Calculated properties

crystal  space group  case  functional  remark  result  experimental value
Cs2CrF2I4  I4/mmm  -  HSE  -  net magnetic moment μ 0.32 μ_B/atom  -
orthorhombic AgCuHgGeSe4  #39  -  PET-OMat-S (machine-learned potential)  -  formation enthalpy -0.19 eV per atom  -
tetragonal AuZn2Ga  #123  -  PET-OMAD-S (machine-learned potential)  -  formation enthalpy -0.12 eV per atom  -
triclinic C17H15PO4  #1  -  HSE06+D3(BJ)  -  calculated bandgap energy 3.88 eV  -
monoclinic sodium octafluorotantalate  #15  (100) biaxial strain, ε = -1%  GW (G₀W₀@PBE)  -  calculated lowest direct band-gap energy E_dir 9.094 eV  -
UAl3  Pm-3m  +0.75% uniaxial strain along [001]  r²SCAN  not the ground state; doubtful  average Fermi velocity 3.963 10⁵ m/s  -
chalcopyrite silver gallium telluride  -  -  r2SCAN0  -  calculated bandgap energy 2.01 eV  band gap 1.32 eV (chalcopyrite, 298 K, direct)
trigonal Cs2AlF6  #164  at 15 GPa  r²SCAN  -  volume per atom 13.3 A^3/atom  -
orthorhombic TaNbPt  #69  -  HSE  without LO-TO splitting  highest Γ-point phonon frequency 279 1/cm  -
cubic VGa12  #204  -  PET-OMat-S (machine-learned potential)  -  lowest q = 0 optical phonon frequency ν_opt (minus sign if imaginary) 55.66 1/cm  -
tetragonal Rb2MgF2I2  #139  -  SevenNet-0 (machine-learned potential)  -  Voigt–Reuss–Hill shear modulus 7.02 GPa; Hill-averaged Young's modulus 17.89 GPa; C11 31.07 GPa; C12 25.47 GPa; C13 5.50 GPa; C33 11.38 GPa  -
SrPtCuGa2  P4/nmm  +0.5% biaxial strain in the (001) plane  HSE  -  calculated bandgap energy 0.00 eV  -